Simulation summary

r2SCAN+rVV10 run on barium strontium rhodium phosphide (BaSrRhP) [Amm2, orthorhombic] finished: average volume of barium atoms by Bader partitioning = 28.1 Å³, average volume of strontium atoms by Bader partitioning = 20.5 Å³, average volume of rhodium atoms by Bader partitioning = 28.5 Å³, average volume of phosphorus atoms by Bader partitioning = 29.0 Å³